Simulation summary

Task: estimate the DD-PBE0 on HSE06 geometries result for Si on B's site next to a vacancy of N in BN (F-43m) (charge -1, spin 1/2, about C1 symmetry, nucleus: B with 3 N at 1.54 to 1.62 Å and 1 Si at 2.00 Å, 2.72 Å from the atom with the most spin).
Answer: isotropic ¹¹B hyperfine coupling a 30.7 MHz, axial ¹¹B hyperfine coupling b (A∥ = a + 2b) 4.93 MHz, quadrupole coupling eQVzz/h of ¹¹B -2.24 MHz and net spin on the atom (in its Voronoi cell) 0.059 electrons